Computed values

Q: What does vdW-DF give for Pb substituting for Ir in A15 V3Ir (25% Pb doping)?
A: The density of states within about 0.4 eV of the Fermi level is 1.119 states/eV per atom.